Simulation summary

Q: What does DFT (r2SCAN) give for fcc Cu(110) with one adsorbed Al atom per cell (108 Å² surface cell)?
A: The average Cu-Al bonding distance, added atoms to substrate atoms is 2.46 Å.